Calculations on an O atom (bonded to 2 In and 1 Ga at 1.90 to 2.24 Å) in a-InGaZnO4 (cooling rate 270 K/ps) (sample 4, generated by quenching, no defect introduced) with HSE06 on r2SCAN geometries (remark: such values missed their lab check; a learned potential made the glass) yield a nuclear quadrupole coupling constant C_Q of ¹⁷O of 4.94 MHz.